DFT results

NaAlSe2 in P-3m1 by DFT-LDA → electron band mass 0.38 mₑ
Ba3MgTa2O9 in P-3m1, at 6 GPa by hybrid DFT (HSE06) → electron band mass 0.65 mₑ
C5H10N10O2 in P-1, pressure: 2 GPa by r2SCAN+D3(BJ) (remark: doubtful) → electron band mass 4.73 mₑ
Rb2LiNF6 in Fm-3m by hybrid DFT (HSE06) → electron band mass 1.67 mₑ
C20H14N2 in P-1, pressure: 3 GPa by r2SCAN+D3(BJ)-ATM → electron band mass 2.21 mₑ
ordered CsMg0.5Cd0.5Sb0.75As0.25 in Fmm2, pressure: 2 GPa by DFT (PBEsol) (remark: doubtful: the gap is so narrow that the bands may be inverted) → electron band mass 0.20 mₑ
Sr4ZnO5 in I4/m by MVS → electron band mass 0.40 mₑ
Ba2NiPtO6 in P3m1 by DFT (PBEsol) → electron band mass 2.10 mₑ